Simulation summary

Zr3La4O12 in P-1, No. 2 | r2SCAN | oxygen 2p occupation number per atom: 4.8 | DOS-weighted average of E − E_VBM over occupied O 2p states: -1.69 eV
Sm2SiO4Te in Pbcm, No. 57 | r2SCAN | tellurium 5s occupation number per atom: 1.7 | DOS-weighted average of E − E_VBM over occupied Te 5s states: -10.57 eV | tellurium 5p occupation number per atom: 4.6 | DOS-weighted average of E − E_VBM over occupied Te 5p states: -1.79 eV
AmSO5H in P21/c, No. 14 | r2SCAN | sulfur 3p occupation number per atom: 1.2 | DOS-weighted average of E − E_VBM over occupied S 3p states: -7.85 eV | oxygen 2p occupation number per atom: 4.8 | DOS-weighted average of E − E_VBM over occupied O 2p states: -4.36 eV
GaPd6Sc5 in Immm, No. 71 | r2SCAN | gallium 4p occupation number per atom: 2.5 | band center ε_4p − EF of occupied Ga states: -3.03 eV
VYKBr6 in P-31c, No. 163 | r2SCAN+U+rVV10 | potassium 3p occupation number per atom: 6.0 | DOS-weighted average of E − E_VBM over occupied K 3p states: -13.17 eV | yttrium 4d occupation number per atom: 1.6 | vanadium 3d occupation number per atom: 3.6 | DOS-weighted average of E − E_VBM over occupied V 3d states: -0.73 eV | bromine 4p occupation number per atom: 5.5
Ga3ZnHf4 in Pmm2, No. 25 | r2SCAN | gallium 4p occupation number per atom: 2.6 | band center ε_4p − EF of occupied Ga states: -2.68 eV
ordered Cs0.5Rb0.5CoBr4 in P-1, No. 2 | r2SCAN+U+rVV10 | bromine 4p occupation number per atom: 5.5 | DOS-weighted average of E − E_VBM over occupied Br 4p states: -1.34 eV
InMg2SrSi in I4mm, No. 107 | r2SCAN | indium 5s occupation number per atom: 1.5 | band center ε_5s − EF of occupied In states: -5.98 eV | indium 5p occupation number per atom: 3.3 | band center ε_5p − EF of occupied In states: -2.10 eV | silicon 3p occupation number per atom: 4.0 | band center ε_3p − EF of occupied Si states: -2.47 eV
In3AgMg12 in P4/mmm, No. 123 | r2SCAN | silver 4d occupation number per atom: 9.9 | band center ε_4d − EF of occupied Ag states: -5.23 eV | indium 5s occupation number per atom: 1.7 | band center ε_5s − EF of occupied In states: -5.60 eV | indium 5p occupation number per atom: 3.6 | band center ε_5p − EF of occupied In states: -2.50 eV
CuPt5Ni6 in Immm, No. 71 | r2SCAN | nickel 3d occupation number per atom: 8.7 | band center ε_3d − EF of occupied Ni states: -2.04 eV | platinum 5d occupation number per atom: 9.0 | band center ε_5d − EF of occupied Pt states: -3.77 eV | copper 3d occupation number per atom: 9.7 | band center ε_3d − EF of occupied Cu states: -2.74 eV
LiCs3P2O7 in C2221, No. 20 | r2SCAN | cesium 5p occupation number per atom: 5.9 | DOS-weighted average of E − E_VBM over occupied Cs 5p states: -6.63 eV | phosphorus 3p occupation number per atom: 1.1 | DOS-weighted average of E − E_VBM over occupied P 3p states: -4.76 eV | oxygen 2p occupation number per atom: 5.1 | DOS-weighted average of E − E_VBM over occupied O 2p states: -2.32 eV
Sn2MnTa6 in P-62m, No. 189 | r2SCAN | tantalum 5d occupation number per atom: 4.1 | band center ε_5d − EF of occupied Ta states: -2.27 eV | manganese 3d occupation number per atom: 5.8 | band center ε_3d − EF of occupied Mn states: -2.25 eV | tin 5s occupation number per atom: 1.2 | band center ε_5s − EF of occupied Sn states: -8.78 eV